{"compound": "TiHfCN", "space_group": "P4/mmm", "system": "(110) face, thickness t = 6.6 Å", "method": "r²SCAN", "avg. NN distance rNN [Å]": 2.162, "vertical distance between the film's topmost and bottommost nuclei [Å]": 4.498, "smallest interatomic separation [Å]": 2.065}
{"compound": "Hf3ZrCN2", "space_group": "R3m", "system": "(11-20) face, thickness t = 8.0 Å", "method": "r²SCAN", "avg. NN distance rNN [Å]": 2.144, "vertical distance between the film's topmost and bottommost nuclei [Å]": 6.573, "smallest interatomic separation [Å]": 2.018}
{"compound": "Sc3NiZn2", "space_group": "Cmmm", "system": "(010) face, thickness t = 20.6 Å", "method": "r²SCAN", "avg. NN distance rNN [Å]": 2.749, "vertical distance between the film's topmost and bottommost nuclei [Å]": 18.29, "smallest interatomic separation [Å]": 2.596}
{"compound": "NbMo2Pt", "space_group": "Ama2", "system": "(110) face, thickness t = 8.2 Å", "method": "r²SCAN", "avg. NN distance rNN [Å]": 2.524, "vertical distance between the film's topmost and bottommost nuclei [Å]": 6.552, "smallest interatomic separation [Å]": 2.430}
{"compound": "CdHgSe2", "space_group": "Cm", "system": "(010) face, thickness t = 6.5 Å", "method": "HSE", "avg. NN distance rNN [Å]": 2.608, "vertical distance between the film's topmost and bottommost nuclei [Å]": 4.706, "smallest interatomic separation [Å]": 2.580}
{"compound": "SrPtGe3", "space_group": "I4mm", "system": "(100) face, thickness t = 4.5 Å", "method": "r²SCAN", "avg. NN distance rNN [Å]": 2.657, "vertical distance between the film's topmost and bottommost nuclei [Å]": 3.040, "smallest interatomic separation [Å]": 2.468}
{"compound": "AuAg3", "space_group": "Cmcm", "system": "(110) face, thickness t = 9.9 Å", "method": "r²SCAN", "avg. NN distance rNN [Å]": 2.821, "vertical distance between the film's topmost and bottommost nuclei [Å]": 9.000, "smallest interatomic separation [Å]": 2.780}
{"compound": "Hf2Si", "space_group": "P-62m", "system": "(10-10) face, thickness t = 12.5 Å", "method": "r²SCAN", "avg. NN distance rNN [Å]": 2.713, "vertical distance between the film's topmost and bottommost nuclei [Å]": 10.91, "smallest interatomic separation [Å]": 2.644}
{"compound": "Ga2Al2BAs5", "space_group": "R3m", "system": "(11-20) face, thickness t = 5.8 Å", "method": "HSE", "avg. NN distance rNN [Å]": 2.294, "vertical distance between the film's topmost and bottommost nuclei [Å]": 4.618, "smallest interatomic separation [Å]": 1.732}
{"compound": "CaScAuTe3", "space_group": "P21/m", "system": "(010) face, thickness t = 10.3 Å", "method": "GGA-PBEsol", "avg. NN distance rNN [Å]": 2.790, "vertical distance between the film's topmost and bottommost nuclei [Å]": 9.944, "smallest interatomic separation [Å]": 2.637}
{"compound": "TiNbRu2", "space_group": "P4/mmm", "system": "(110) surface, 4.3 Å film", "method": "r²SCAN", "avg. NN distance rNN [Å]": 2.548, "vertical distance between the film's topmost and bottommost nuclei [Å]": 2.237, "smallest interatomic separation [Å]": 2.510}
{"compound": "Mg6RhAg2", "space_group": "P-3m1", "system": "(10-10) surface, 8.0 Å film", "method": "r²SCAN", "avg. NN distance rNN [Å]": 2.712, "vertical distance between the film's topmost and bottommost nuclei [Å]": 7.172, "smallest interatomic separation [Å]": 2.623}